Within r²SCAN, TiRhPtCu (Pmmm, no. 47) is found to have a field gradient Vzz (Pt) of 18.1 ×10²¹ V/m² and a field gradient's asymmetry (Pt) of 0.48.
Ti₃Pt₂Zn₂ (Cmmm, no. 65) was studied in r²SCAN, where its field gradient Vzz (Pt) equals -9.48 ×10²¹ V/m² and its field gradient's asymmetry (Pt) equals 0.72.